DFT results

| Compound | Theory | Active doping level at the surface [10¹⁹ cm⁻³] |
|---|---|---|
| 60-nm-thick germanium with 4×10¹⁹ gallium atoms/cm³ on a wafer with 1×10¹⁷ phosphorus atoms/cm³ following an anneal of 0.03 s at 800 °C | VASP (LDA) | 4.00 |